Computed values

1. Mg₂Zn₃Al (R-3m, rhombohedral), ε_biax = +1.6% in the (0001) plane, all other strains zero: DFT (PBEsol) near-Fermi-level density of states (DOS, window half-width ≈ 0.2 eV) 0.329 states/eV per atom, strain energy 4.069 meV/atom, average in-plane stress (tensile positive) 2.346 GPa
2. Y₂Cu₃Zn (R-3m, rhombohedral), with the lattice vectors of Y₂Ir₃Zn: hybrid DFT (HSE06) calculated band gap Eg 0.00 eV